Computed values

PET-OMAD-S+D3(BJ) (machine-learned potential) predicts that In2Ga2STe3 (P3m1) has a lowest q = 0 optical phonon frequency ν_opt (minus sign if imaginary) of 22.49 cm^-1.
r²SCAN+D3(BJ) gives rhombohedral RbGaC₂O₆ (R3̄) (lattice parameters set to RbAlC₂O₆ values) a lowest q = 0 optical phonon frequency ν_opt (minus sign if imaginary) of 92.52 cm^-1, a mean high-frequency relative permittivity of 2.669, a directionally averaged long-wavelength refractive index of 1.634 and a signed birefringence (n_ε − n_ω) of -0.189.